Calculated properties

Task: estimate the r2SCAN meta-GGA result for Fe7Al2 (space group P-3m1) (+3.6% biaxial strain in the (0001) plane, other dimensions held).
Answer: density of states within about 0.2 eV of the Fermi energy 0.494 states/eV per atom, spin polarization P close to the Fermi level -37.69 %, largest on-site spin moment 2.784 Bohr magnetons, strain-induced change in total energy 35.22 meV per atom and mean in-plane normal stress in the tension-positive convention 12.02 GPa

Task: estimate the TM result for Ba3AlO (space group Pm-3m) (on the lattice of Ca3AlO).
Answer: density of states within about 0.2 eV of the Fermi energy 0.766 states/eV per atom